planar-constrained hexagonal h-GaN with 50% of the cations replaced by Sc, clamped to the wurtzite phase's (0001) plane at +1% biaxial strain, one quasi-random Ga24Sc24N48 cell
functional: DFT (LDA)
remark: not checked against measurements
lattice constant a: 3.392 Å
lattice constant c: 4.569 Å

a-Si3N4 with 4.3 NH2/nm² and 4.3 NH/nm², pentakis(dimethylamido)tantalum adsorbed, 1.16 nm² cell, gas at 10 Pa
functional: transition-state theory on HSE06-D3(BJ)//r2SCAN+rVV10
remark: not checked against measurements; one patch of a glass that a learned potential made; the slab has a lower form
log10 of the equilibrium fractional coverage by the intact molecule, ignoring reactions (250 °C): -4.9

gaseous TaF3, 10 Pa in 100 Pa of N2
functional: unimolecular rate theory on ωB97M-V//PBE0-D3(BJ)
remark: this method missed its lab check on main-group rates; the fastest channel needs a change of spin, so may be far slower; a ground state's spin is unsure
log10 of an upper bound on the total one-step unimolecular decomposition rate in s⁻¹ (100 °C): -73.7
log10 of an upper bound on the total one-step unimolecular decomposition rate in s⁻¹ (200 °C): -55.3
log10 of an upper bound on the total one-step unimolecular decomposition rate in s⁻¹ (300 °C): -43.4
log10 of an upper bound on the total one-step unimolecular decomposition rate in s⁻¹ (400 °C): -35.0

substitutional P at a site 1.5 Å below the W(100) surface
functional: r2SCAN+rVV10 on rescaled rev-vdW-DF2 geometries
remark: the same calculation in rev-vdW-DF2 missed its lab check on pure metals
substitution energy (P taken from gaseous PH3 minus 3/2 H2, W returned to solid W): 0.43 eV
segregation energy (from the like site 4.6 Å deep, negative if this site is favored): -1.38 eV

dissociation of adsorbed OOH into adsorbed O2 and H on Rh(111)
functional: harmonic transition-state theory on optB88-vdW//rev-vdW-DF2
remark: the same calculation in rev-vdW-DF2 missed its lab check on barriers; a bond is so stretched that an adsorbate may be little more than its pieces; the barrier may be far too high, as the path may not begin at the reactant's lowest pose; only an estimate, as no saddle converged
log10 of the forward rate constant in s⁻¹ (200 °C): 7.9
log10 of the forward rate constant in s⁻¹ (300 °C): 8.4
log10 of the forward rate constant in s⁻¹ (400 °C): 8.8

gas-phase reaction BiH2(NCO) → BiH2 + NCO
functional: a collision-limit estimate on PBE0-D3(BJ)
remark: not checked against measurements
log10 of an upper bound on the high-pressure rate constant in s⁻¹ (200 °C): -13.3
log10 of an upper bound on the high-pressure rate constant in s⁻¹ (300 °C): -7.9
log10 of an upper bound on the high-pressure rate constant in s⁻¹ (400 °C): -4.1

Si–F bond scission in SiF* to give Si* and F* on Ni/Si-terminated NiSi(111)
functional: rev-vdW-DF2
remark: this method missed its lab check; the surface itself rearranges; only an estimate, as no saddle converged
activation barrier from the adsorbed reactant: 0.83 eV

isolated neutral Al–Tl diatomic system, lowest electronic state found, the interaction energy over the bare nuclei's repulsion
functional: scalar-relativistic r2SCAN
remark: not checked against measurements; lacks spin-orbit coupling, which matters here
screening function (1.6 Å apart): 0.00110
screening function (1.8 Å apart): 0.000465
screening function (2 Å apart): 0.000105
screening function (2.2 Å apart): -9.3e-05
screening function (2.4 Å apart): -0.000192

the reaction CC(O)CO* → CCO* + CO* on Mo(111)
functional: optB88-vdW//rev-vdW-DF2
remark: not checked against measurements
reaction energy (each species adsorbed separately): -0.62 eV

amorphous InGaZnO4 quenched at 3 K/ps, O atom (bonded to 3 Ga at 1.86 to 2.05 Å), defect-free, quenched sample 5
functional: LAK on r2SCAN geometries
remark: such values missed their lab check; a learned potential made the glass
quadrupole coupling C_Q of ¹⁷O: 3.15 MHz

gaseous InH3(OMe2), name: (dimethyl ether)trihydridoindium
functional: PBE0-D3(BJ)//ωB97X-D3(BJ)
remark: not checked against measurements
vertical ionization energy: 9.49 eV
adiabatic electron affinity (the anion is in loosely held pieces): 0.25 eV
anion vertical detachment energy (the anion is in loosely held pieces): 1.37 eV

anatase TiO2, (001) film clamped to the lattice of SrRuO3, space group P41212, the ideal anatase cell's axes a ≤ b
functional: PBEsol on r2SCAN+rVV10 geometries
remark: not checked against measurements
mean Born effective charge of Ti along a: 6.06 e
mean Born effective charge of Ti along b: 6.06 e
mean Born effective charge of Ti along c: 5.86 e
mean Born effective charge of O along a: -3.03 e
mean Born effective charge of O along b: -3.03 e
mean Born effective charge of O along c: -2.93 e

the reaction CH2C(CH2)NCH* → CH2C(CH2)N* + CH* on Si-terminated CoSi2(111)
functional: r2SCAN+rVV10//rev-vdW-DF2
remark: not checked against measurements
reaction energy (each species adsorbed separately): 0.08 eV

surface reaction AlH3F* → AlH3* + F* on the Al-terminated γ-TiAl(110) surface
functional: RPBE//rev-vdW-DF2
remark: a bond is so stretched that an adsorbate may be little more than its pieces; the barrier may be far too high, as the path may not begin at the reactant's lowest pose
activation barrier from the adsorbed reactant: 0.86 eV

amorphous HfO2 with 6.7 OH/nm², reaction O-H* + HfCp2Me2 → O-Hf(C5H5)2Me* + CH4 (HfCp2Me2 = bis(cyclopentadienyl)dimethylhafnium) at a full inhibitor layer of butanethiol (bound by BuSH + OH* → C4H9S* + H2O; 3.3 per nm²), less one molecule per cell,, 1.19 nm² cell
functional: r2SCAN+rVV10
remark: not checked against measurements; one patch of a glass that a learned potential made
reaction energy (from the separated reactants to the adsorbed products): -2.58 eV
reaction energy (from the separated reactants to the separated products): -2.45 eV

tetragonal Pb2Rh (space group I4/mcm), r2SCAN structure
functional: LAK + Boltzmann transport with a constant mean free path
remark: not checked against measurements
transverse orbital magnetoresistance Δρ/ρ (averaged over three axes, with field times mean free path at 100 T nm): 2.9 %
transverse orbital magnetoresistance Δρ/ρ (averaged over three axes, with field times mean free path at 1000 T nm): 68 %
longitudinal orbital magnetoresistance Δρ/ρ (averaged over three axes, with field times mean free path at 100 T nm): 1.4 %
longitudinal orbital magnetoresistance Δρ/ρ (averaged over three axes, with field times mean free path at 1000 T nm): 25 %